First-principles data

Crystal & System & Method & Remark & Result \\
\hline
gaseous Mo(PH3)⁻ & sextet, anion of: (phosphine)molybdenum & ωB97X-D3(BJ) & the ion is at best metastable & Mo–P separation 2.555 Å \\
gaseous Mo(PF3)2⁻ & doublet, anion of: bis(trifluorophosphine)molybdenum & ωB97X-D3(BJ) & - & central atom–ligand distance d(Mo–P) 2.143 Å; angle subtended at Mo by two P atoms 84 ° \\